In12La3Mg in P4/mmm, no. 123; N12; DOS near E_F (about ±0.4 eV) 0.521 states/eV per atom
ordered Ta0.2Nb0.8 in I4/m, no. 87, Mo substituting for Ta (MoTa), 1 out of 5; SG4; DOS near E_F (about ±0.4 eV) 1.372 states/eV per atom
Ni6ZrSi4 in P-6m2, no. 187, Sn substituting for Si (SnSi) (6-fold site), 1 out of 12; LDA; DOS near E_F (about ±0.4 eV) 0.515 states/eV per atom
Al4ScY5 in P4/mmm, no. 123, neutral vacancy on the Sc sublattice (VSc), calculated in a cell of 40 atoms; r²SCAN; DOS near E_F (about ±0.4 eV) 0.667 states/eV per atom
Fe2Ba2LiN3 in C2/c, no. 15, O substituting for N (ON) (6-fold site), 1 out of 12; HLE17 (remark: doubtful); DOS near E_F (about ±0.4 eV) 0.238 states/eV per atom; spin polarisation of the electronic states near the Fermi level 11.56 %; net spin magnetic moment per cell 0.995 μ_B; highest spin moment of any atom 2.750 μ_B
ordered Pb4Se2.5S0.5 in C2/m, no. 12; HSE06; DOS near E_F (about ±0.4 eV) 0.325 states/eV per atom; alloy formation enthalpy from the R-3m parent compounds Pb4S3 and Pb4Se3 0.107 meV atom⁻¹
Ni2LaMgSi2 in C2/m, no. 12, Co substituting for Ni (CoNi), 1 out of 8; r²SCAN; DOS near E_F (about ±0.4 eV) 0.577 states/eV per atom
V2NbTa2N5 in P3m1, no. 156, neutral vanadium-on-Ta antisite defect (site 1 of 2), calculated in a cell of 40 atoms; HSE06; DOS near E_F (about ±0.4 eV) 0.051 states/eV per atom
Bi4Pt2Rh in C2/m, no. 12, neutral Rh-on-Bi antisite defect (RhBi) (5-fold site), calculated in a cell of 28 atoms; HSE03; DOS near E_F (about ±0.4 eV) 0.479 states/eV per atom
Zr3N2 in R-3c, neutral N interstitial, 30-atom cell; PBEsol; DOS near E_F (about ±0.4 eV) 0.406 states/eV per atom
6R-tantalum diselenide, Te substituting for Ta (TeTa) (site 2 of 2), 1 out of 8; optPBE-vdW; DOS near E_F (about ±0.4 eV) 0.495 states/eV per atom
AlNbHf2 in P4/mmm, no. 123, neutral vacancy on the Nb sublattice (VNb), calculated in a cell of 32 atoms; HSE06; DOS near E_F (about ±0.4 eV) 0.773 states/eV per atom
Cu6NiPt in C2/m, no. 12, neutral Ni-on-Pt antisite defect (NiPt), calculated in a cell of 32 atoms; vdW-DF-C09; DOS near E_F (about ±0.4 eV) 0.581 states/eV per atom
In2Pt in Fm-3m, no. 225, Re substituting for In (ReIn), 1 out of 16; HSEsol; DOS near E_F (about ±0.4 eV) 0.402 states/eV per atom
RhFe3Sb8 in P2/m, no. 10; PBEsol; DOS near E_F (about ±0.4 eV) 0.610 states/eV per atom; spin polarisation of the electronic states near the Fermi level -1.96 %; highest spin moment of any atom 0.465 μ_B
Al6RhBa in P4/mmm, no. 123, Si substituting for Al (SiAl) (next to 5 Al), 1 out of 24; HSE06; DOS near E_F (about ±0.4 eV) 0.291 states/eV per atom
platinum diboride in Pmmn, no. 59; r²SCAN; DOS near E_F (about ±0.4 eV) 0.294 states/eV per atom
Zr2Hf3C3N2 in P1, no. 1; HSE12s; DOS near E_F (about ±0.4 eV) 0.183 states/eV per atom
Zr4C3O in Cmmm, no. 65, P substituting for O (PO), 1 out of 4; r2SCAN+rVV10; DOS near E_F (about ±0.4 eV) 0.236 states/eV per atom
ordered Ba0.75Sr0.25Mg2 in P3m1, no. 156, neutral Sr-on-Ba antisite defect (SrBa) (next to 3 Ba, 12 Mg and 1 Sr), calculated in a cell of 36 atoms; SCAN; DOS near E_F (about ±0.4 eV) 0.759 states/eV per atom
In5Sn in R32, neutral In vacancy (next to 9 In and 3 Sn), 24-atom cell; HSE06 (remark: doubtful); DOS near E_F (about ±0.4 eV) 0.489 states/eV per atom
Rh3Ni3MnTa in Amm2, no. 38; AM05; DOS near E_F (about ±0.4 eV) 1.021 states/eV per atom; spin polarisation of the electronic states near the Fermi level 12.73 %; highest spin moment of any atom 3.291 μ_B
Al2Pd2La in P4/nmm, no. 129, Zn substituting for Pd (ZnPd) (4-fold site), 1 out of 16; PBEsol; DOS near E_F (about ±0.4 eV) 0.713 states/eV per atom
Sn2GeSi in P63mc, neutral Sn vacancy (next to 1 Ge and 3 Sn), 32-atom cell; LDA; DOS near E_F (about ±0.4 eV) 0.284 states/eV per atom
LaRuCoB2 in I-4m2; BLYP; DOS near E_F (about ±0.4 eV) 0.473 states/eV per atom
NiIrBaSi2 in I-4m2, no. 119; HSE06; DOS near E_F (about ±0.4 eV) 0.390 states/eV per atom
diplatinum silicide in P-62m, no. 189, Ni substituting for Pt (NiPt) (11-fold site), 5.56% Ni-doped; r²SCAN; DOS near E_F (about ±0.4 eV) 0.201 states/eV per atom
Co5IrSc6 in C2/m, no. 12, Mn substituting for Co (MnCo) (site 1 of 3), 1 out of 15; PBEsol; DOS near E_F (about ±0.4 eV) 0.575 states/eV per atom; spin polarisation of the electronic states near the Fermi level -15.18 %; net spin magnetic moment per cell 2.183 μ_B; highest spin moment of any atom 2.397 μ_B
AlTi3C in R-3m, no. 166, W substituting for Al (WAl), 1 out of 7; PBEsol; DOS near E_F (about ±0.4 eV) 0.602 states/eV per atom
Nb2MnSi2 in P4/mbm, Ge substituting for Si, 1 in 12; r²SCAN (remark: not the ground state); DOS near E_F (about ±0.4 eV) 0.420 states/eV per atom; spin polarisation of the electronic states near the Fermi level 30.11 %; net spin magnetic moment per cell 18.15 μ_B; highest spin moment of any atom 3.474 μ_B
BiMg15 in P-6m2, no. 187, In substituting for Mg (InMg) (site 2 of 5), 1 out of 30; r²SCAN; DOS near E_F (about ±0.4 eV) 0.402 states/eV per atom
BiLa2O2 in I4/mmm, no. 139, Ag substituting for Bi (AgBi), 1 out of 5; HSE06; DOS near E_F (about ±0.4 eV) 0.177 states/eV per atom